First-principles data

When Au(100) slab, initially bare, with Br surface coverage of 5.9 atoms per square nanometre (in-plane supercell area: 1.34 nm2) is calculated with r2SCAN+rVV10 (remark: from a provisional projection), the mean ICOHP of the intact back bonds to Au before the modification (surface Au bonded to 1 Br of the added atoms) is -0.71 eV and the mean ICOHP of the intact back bonds to Au after the modification (surface Au bonded to 1 Br of the added atoms) is -0.67 eV.